Q: What does DFT (r2SCAN) give for the Co-decorated (11-23)[1-100] symmetric tilt grain boundary in hcp Ru (substitutional at Ru site, 1.21 solute atoms/nm²)?
A: The nearest-neighbour Co–Ru spacing (minimum) is 2.42 Å, the Bader charge on the cobalt solute is 0.21 e and the expansion normal to the boundary relative to the clean boundary is -0.03 Å.

Q: What does DFT (r2SCAN) give for Co substituting for Ru at the Σ3 (111)[1-10] symmetric tilt grain boundary in CsCl-type RuAl (3.24 solute atoms per nm²)?
A: The nearest-neighbour Co–Ru spacing (minimum) is 2.29 Å, the nearest-neighbour Co–Al spacing (minimum) is 2.49 Å, the Bader charge on the cobalt solute is -1.22 e and the expansion normal to the boundary relative to the clean boundary is -0.09 Å.